Calculated properties

a free-standing (001) film of 6 cation layers cut from monoclinic (P21/c) ZrO2, 2×1 cell, bare, doped with 2 Y for Zr and 1 O vacancy per 54 Å² cell, dopants in the middle layers / r2SCAN+rVV10 (remark: not checked against measurements; the doped film is only metastable) / ECN_av(Y) 6.7 / mean Y bond distance 2.278 Å / average q_Bader(Y) 2.25 e / Y–Y NN distance 4.96 Å / distance from the O vacancy to the nearest Y atom 2.09 Å / bond-vector change averaged over bonds far from the dopants 0.13 Å